PBE+D3 gives a (110) slab of 3C-SiC (#216) (hydrogen-terminated film, 13.9 Å thick) (remark: doubtful: it includes the strain energy of another functional's geometry) an E_surf with the bulk solid and H2 molecules as reference states of 0.073 J/m². SevenNet-0 (machine-learned potential) predicts that a (11-20) slab of SiGe (#166) (hydrogen-terminated film, 4.0 Å thick) has an E_surf with the bulk solid and H2 molecules as reference states of 0.071 J/m². DFT-LDA gives a (0001) slab of 4H-Ge (#194) (hydrogen-terminated film, 6.6 Å thick) (remark: doubtful: it includes the strain energy of another functional's geometry) an E_surf with the bulk solid and H2 molecules as reference states of 0.220 J/m². GGA-PBEsol predicts that the (110) surface of diamond cubic Si (Fd-3m) (7.7 Å film, hydrogen-capped) has an E_surf with the bulk solid and H2 molecules as reference states of 0.180 J/m².